intermetallic HfRhAu [P4/nmm, #129] / DFT-r2SCAN / bulk modulus K: 176 GPa
Zn7Ga2 [P-31m] / DFT-r2SCAN / bulk modulus K: 79 GPa
intermetallic La2Ni5Cu5 [Pmmm, #47] / DFT-r2SCAN / bulk modulus K: 130 GPa
intermetallic Hf2CrPd [P4/mmm, #123] / DFT-r2SCAN / bulk modulus K: 132 GPa
intermetallic Sc4MgIr2 [R-3m, #166] / DFT-r2SCAN / bulk modulus K: 107 GPa
ScNiPdSi3 [I4/mmm] / DFT-r2SCAN / bulk modulus K: 149 GPa
C10H10N2O2S [Cc, #9] / r²SCAN+rVV10 / bulk modulus K: 12 GPa
intermetallic Y3Pd4Al7 [C2/m, #12] / DFT-r2SCAN / bulk modulus K: 109 GPa